Computed values

crystal	symmetry	case	theory	result
BaAu2O4	I41/a	+2.4% uniaxial strain along [001], other dimensions held	DFT (PBEsol)	frequency of the lowest Γ-point optical mode (negative values denote imaginary frequencies) 79.56 1/cm; ε∞ (isotropic average) 6.440; polarization-averaged long-wavelength refractive index 2.538
Ca3Cd2Cu2As4	P-3m1	on the lattice of Ca3Mg2Cu2As4	PET-OMAD-S (machine-learned potential)	frequency of the lowest Γ-point optical mode (negative values denote imaginary frequencies) 49.23 1/cm
LaPtAsF	P4/nmm	-	DFT (PBEsol)	frequency of the lowest Γ-point optical mode (negative values denote imaginary frequencies) 67.41 1/cm
Cu2ZnSnSe3S	Cm	-	PET-OMat-S (machine-learned potential)	frequency of the lowest Γ-point optical mode (negative values denote imaginary frequencies) 58.54 1/cm